Computed values

crystal & case & method & remark & transition level above valence band of bixbyite In2O3 (+3/+2) [eV] \\
\hline
near-interfacial (V_O + N) defect in the a-Al2O3/bixbyite In2O3(001) heterostructure & 7.3 Å inside the bixbyite In2O3 layer, measured from interface 1 & r2SCAN meta-GGA & one site in one model; includes a wider rearrangement of the stack; the same calculation in HSE06 missed its lab check & 0.32 \\